Simulation summary

crystal & case & functional & remark & result \\
\hline
a shorted capacitor of polar (Pca21) Hf0.5Zr0.5O2 (001) on Ti-ended TiN(111) and under Ir(111) & 8 cation planes thick, ordered alloy, rock-salt TiN and fcc Ir strained to fit the film, abrupt single-domain model, polarization counted from cubic fluorite, polarized toward the top interface & TASK on r2SCAN+rVV10 geometries & the same calculation in HSE06 missed its lab check; the top electrode is strained by up to 6.9% & n-type SBH (polarization away from the interface) 1.44 eV; electron injection barrier at the electrode to which the polarization points 3.41 eV; Schottky barrier for holes Φ_Bp (P away from the contact) 3.95 eV; Schottky barrier for holes Φ_Bp (P toward the contact) 1.98 eV \\
fluorinated (-111) facet of m-HfO2 carrying 18.3 F per nm² & one impact of a neutral 75 eV Ar atom, θ = 0°, impact point 0.1 Å from the topmost atom, F, trajectory 0.08 Å from F sitting 1.8 Å above the top and 0.69 Å from top-level Hf, T = 0 K & r2SCAN meta-GGA & not checked against measurements; one trajectory, not a mean & net energy change of the relaxed slab plus any departed species at rest, relative to the pristine slab and the free projectile 8.16 eV \\
ferroelectric o-phase (Pca21) HfO2 (001) layer between two grounded Mo (110) contacts & 8 cation planes thick, bcc Mo strained to fit the film, abrupt single-domain model, polarization counted from cubic fluorite, with 1/2 O added for each outermost cation at its top interface & PBEsol on r2SCAN+rVV10 geometries & not checked against measurements & change in mean electron barrier of both interfaces on polarization reversal (P_up − P_down) -0.30 eV; energy difference between polarization states (up minus down) -0.02 J/m2 \\
gaseous BMe(NMe2)2 & name: bis(dimethylamino)(methyl)borane & binary-encounter-Bethe (BEB) theory on G0W0 levels//ωB97X-D3(BJ) & not checked against measurements & electron-impact TICS at 50 eV 21.3 Å²; electron-impact TICS at 70 eV 22.5 Å²; electron-impact TICS at 100 eV 21.9 Å²; electron-impact TICS at 200 eV 17.2 Å²; electron-impact TICS at 500 eV 10.1 Å²; electron-impact TICS at 1000 eV 6.08 Å² \\